First-principles data

| Formula | Symmetry | Case | Theory | Remark | Result |
|---|---|---|---|---|---|
| La4PSeS2 | I-4m2 | - | GGA-PBEsol | - | calculated band gap 0.00 eV |
| Pt2TiSe3Te3 | P3m1 | substitutional Bi impurity at the Te site (site 3 of 3), 1 out of 12 | SevenNet-l3i5 (machine-learned potential) | doubtful: it includes the strain energy of another functional's geometry | substitution energy 0.00 eV |
| Ag3O4 (silver(II,III) oxide) | - | (010)-oriented film, thickness ≈ 9 Å, N substituted for the outermost O | r²SCAN | - | work function 5.55 eV |
| Au3PdLa2Ge4 | P4mm | substitutional Pt impurity at the Au site (5-fold site), 1 out of 12 | r²SCAN | - | substitution energy -1.22 eV |
| Mg3Cd2HgS6 | Cm | - | r²SCAN | - | lattice constant a 13.54 Å; lattice constant b 4.093 Å; lattice constant c 11.52 Å |
| Y10Sn3As3 | P-62m | neutral O interstitial, 32-atom cell, from the pure elements | MACE-MPA-0 (machine-learned potential) | - | defect formation energy -5.85 eV |
| Mg2ZnO3 | P-3m1 | neutral H interstitial, 24-atom cell | mBJ | - | calculated widest gap near the Fermi level 3.138 eV; calculated gap between filled and empty levels 0.786 eV |
| Ru6NbHf5 | Immm | neutral missing Hf atom (site 2 of 3), 24-site supercell | GGA-PBEsol | - | density of states within about 0.4 eV of the Fermi level 0.311 states/eV per atom |
| Ag2Na4PSb | Amm2 | substitutional S impurity at the Sb site, 1 out of 4 | r²SCAN | - | substitution energy -0.33 eV |
| MnTi2Ba3O9 | P-3m1 | neutral missing Ba atom (site 1 of 2), 45-site supercell | r2SCAN+rVV10 | - | largest spin moment on one atom 2.549 μB |
| Ga2InN3 | Pmn2_1 | substitutional Pb impurity at the In site, 1 out of 4 | RS-DDH | doubtful: the cells may be in different spin or electronic states, so their differences needn't come from the stated change | calculated widest gap near the Fermi level 0.324 eV |
| La3CaSe4 | Pm-3m | neutral Ca-on-Se antisite defect (next to 6 La), 32-site supercell | r2SCAN+SOC | - | density of states within about 0.4 eV of the Fermi level 0.468 states/eV per atom |